Calculated properties

melt-quenched amorphous Hf0.6Al0.4O0.72N0.72 by r²SCAN+rVV10 (remark: a learned potential made the glass) → mass density ρ_m 7.85 g/cm³
melt-quenched amorphous SiO2-SnO2-Ga2O3-In2O3 (molar ratio 38.2:34.4:14.6:12.7) by r²SCAN+rVV10 (remark: a learned potential made the glass) → mass density ρ_m 5.10 g/cm³
amorphous Sb22Ge18S60 by a learned potential → dens. 3.479 g/cm³, atomic number density ρ_0 35.453 atoms/nm³, average coordination number Z 2.624
melt-quenched amorphous S72Ag21Sb7 by r²SCAN+rVV10 (remark: a learned potential made the glass) → mass density ρ_m 3.94 g/cm³